DFT results

Task: estimate the PBE+D3(BJ) result for Janus SnSSe (#156).
Answer: direction-averaged hole mass mh (harmonic mean) 0.690 mₑ

Task: estimate the LDA result for a Sn_In center (site 1 of 2) in In2Te5 (diindium pentatelluride) (#36) (Sn doping level: 25%).
Answer: theoretical occupied-unoccupied gap 0.000 eV

Q: What does SevenNet-l3i5+D3(BJ) (machine-learned potential) give for ordered Mg0.75Cd0.25O (#215)?
A: The polycrystalline shear modulus in the Voigt-Reuss-Hill approximation is 34.51 GPa, the VRH-averaged elastic modulus E is 93.95 GPa, the highest phonon frequency at q = 0 for the cell used in the calculation is 525.6 cm⁻¹, the excess enthalpy over a mechanical mixture of F-43m CdO and F-43m MgO is 9.097 meV atom⁻¹, the polycrystalline Poisson's ratio ν (Hill average) is 0.361 and the longitudinal sound velocity vl (polycrystalline) is 6.329 km/s.

Task: estimate the B3LYP result for a Fe_Zn center (site 2 of 2) in ordered Mg0.4Zn0.6O (#44) (1 out of 9).
Answer: theoretical widest band gap in the vicinity of the Fermi level 1.524 eV, theoretical occupied-unoccupied gap 0.955 eV, cell spin magnetic moment 4.021 μB and maximum atom-resolved spin moment 3.534 μB
Measurements on Mg0.4Zn0.6O (alloy, wurtzite, P63mc) find an optical gap of 4.35 eV (film, 298 K, direct-gap plot, excitonic edge, barrier layer, optical transmittance).